Calculated properties

Calculations on Sr2BaAsPO8 (space group R3m) with r²SCAN yield a calculated band gap of 5.2 eV.